First-principles data

When a neutral Li interstitial in Be3CdZn3S7 (R3m) (42-atom cell) is calculated with DFT (r2SCAN) (remark: doubtful), the net μ_spin per cell is 0.000 Bohr magnetons and the largest local magnetic moment (spin contribution) is 0.000 Bohr magnetons.
We ran r2SCAN+rVV10 on the point defect Zr_Ag in AgBC4N4 (silver tetracyanoborate) (P-43m) (1/4 substitution) and found that its net μ_spin per cell is 1 Bohr magnetons and its largest local magnetic moment (spin contribution) is 0.317 Bohr magnetons.
When S substituting for Br in Cs2PoCl2Br4 (I4/mmm) (1 in 16) is calculated with mTASK, the net μ_spin per cell is 1.008 Bohr magnetons and the largest local magnetic moment (spin contribution) is 0.577 Bohr magnetons.
We ran DFT (PBEsol) on the point defect As_W in W2Ba3O9 (R-3c) (1/4 substitution) and found that its net μ_spin per cell is 1 Bohr magnetons and its largest local magnetic moment (spin contribution) is 0.134 Bohr magnetons.
We ran DFT (r2SCAN) on a neutral Mn-on-Ca antisite in CaMn2NAs (Cmcm) (30-atom cell) and found that its net μ_spin per cell is 5 Bohr magnetons and its largest local magnetic moment (spin contribution) is 4.101 Bohr magnetons.
When the neutral point defect Vac_In (site 2 of 2) in In2Li2SiS6 (Cc) (44 atoms per supercell) is calculated with r2SCAN+D4, the net μ_spin per cell is 1 Bohr magnetons and the largest local magnetic moment (spin contribution) is 0.445 Bohr magnetons.
When the neutral point defect Vac_Ni (site 1 of 2) in Ni2FeRhO6 (R3) (40 atoms per supercell) is calculated with DFT (PBEsol) (remark: doubtful), the net μ_spin per cell is 4.069 Bohr magnetons and the largest local magnetic moment (spin contribution) is 1.471 Bohr magnetons.
We ran DFT (PBEsol) on a neutral Ru-on-Al antisite (8-fold site) in Ru2CoAl3 (P4/nmm) (24-atom cell) (remark: doubtful) and found that its net μ_spin per cell is 1.659 Bohr magnetons.